With DFT-r2SCAN, we obtain for Pt$_5$SnSb [P4/mmm, #123] (remark: metallic, and in good metals electrons carry most of the heat) a B/G ratio of 4.38, a longitudinal wave velocity of 3.94 km s⁻¹, a transverse elastic wave velocity v$_t$ of 1.65 km s⁻¹, an average speed of sound of 1.86 km s⁻¹, a Debye temp. of 213 K and a κ$_L$,min of 0.60 W m-1 K-1.